DFT results

formula	system	functional	remark	net atomic charge on the attacked P (Bader) [e]	net atomic charge of the leaving O from Bader analysis [e]
borophosphosilicate glass with three B and two P to 14 Si (modelled as Si28B6P4O75)	reaction P-O + HBr → P-Br + H-O of one molecule with one P-O bond, at one 1.58 Å bond picked for a low transition state and for a low product, with the attacked P bonded to 4 O, and the leaving O to 1 P and 1 Si at an angle of 137° to the bond, before the molecule comes	r2SCAN+rVV10	the glass is a bond-switching model	3.76	-1.59